DFT results

## trigonal BaSi2 in P-3m1, +2.4% uniaxial strain along [0001], other dimensions held
GGA-PBEsol results
wavenumber of the lowest-lying optical phonon at the Brillouin zone centre (negative if imaginary): 136.8 cm⁻¹